Computed values

According to HSE06-D3(BJ)//r2SCAN+rVV10, the reaction O-Ti(OEt)3* + H2O → O-Ti(OH)(OEt)2* + EtOH (co-reactant's ligand exchange; following O-H* + Ti(OEt)4 → O-Ti(OEt)3* + EtOH; the grafted Ti is bonded to one O of the surface) on OH-terminated α-cristobalite SiO$_2$(101) with 4.9 OH nm⁻² as single silanols (1.63 nm² surface cell) (remark: not checked against measurements) has a reactant E$_{ad}$ (negative for exothermic adsorption) of -0.68 eV, a reaction energy after byproduct desorption, relative to the separated reactants of 0.31 eV, a final-state energy with the by-product desorbed, referenced to the isolated reactants (best site found) of 0.21 eV, a net energy change for adsorption plus surface reaction, starting from separated reactants and excluding product desorption of -0.54 eV and a ΔE$_{des}$ (gaseous product) of 0.85 eV.